Compound	Case	Functional	Remark	Result
Al on Ga's site with added H near the interface of amorphous SiO2 on amorphous InGaZnO4	6.4 Å into the amorphous InGaZnO4 from interface 1	HSE06	one site in one model	integrated spin density in charge state +1 0.00 Bohr magnetons
nitrogen vacancy (V_N) in the vicinity of the Si$_{3}$N$_{4}$/Si(111) interface	at a depth of 5.1 Å in amorphous Si$_{3}$N$_{4}$ from interface 2, 3-fold coordinated by Si	HSE06	one site in one model	integrated spin density in charge state -1 0.00 Bohr magnetons; shortest Si–Si internuclear distance across the vacancy with defect charge q = -1 2.25 Å